Simulation summary

Q: What does r²SCAN+SOC give for the (100) surface of Cs2IrCl4Br2 [I4/mmm] (3.7 Å film) (remark: doubtful)?
A: The largest spin moment on one atom is 0.046 μB.

Task: estimate the HSE06 result for the (110) surface of HoOH [F-43m] (3.7 Å film).
Answer: largest spin moment on one atom 3.945 μB

Q: What does HSE12s give for a sheet of VSCl [C2/m] (2 layers)?
A: The largest spin moment on one atom is 1.875 μB.

Q: What does HSE06 give for AgMn<sub>2</sub>AsTe<sub>4</sub> [I-42m] (remark: not the ground state)?
A: The largest spin moment on one atom is 4.438 μB.